First-principles data

- Ca2Ga7Ge [P-4m2]: HSE03 density of states within about 0.4 eV of the Fermi level 0.226 states/eV per atom
- MgLaSb2 [P4/nmm]: HSE06 density of states within about 0.4 eV of the Fermi level 0.376 states/eV per atom